DFT results

compound, case, theory, remark, O 1s core-level binding energy shift relative to the O average in the defect-free film [eV]
amorphous GaZnO_x (Ga/Zn = 2/1), "O atom (neighbours Ga at 1.83 Å (which has 4 O), Zn at 1.89 Å (3 O), Zn at 2.06 Å (4 O); 3.32 Å from the defect) at an O vacancy (charge 0; the missing O was bonded to 2 Ga and 1 Zn; nearest metals Ga at 1.2 Å, Ga at 1.5 Å, Zn at 2.7 Å, Ga at 3.5 Å and Zn at 3.6 Å)", HSE06 ΔSCF on r2SCAN geometries, not checked against measurements; a learned potential made the glass; includes a lasting rearrangement of the glass, -0.55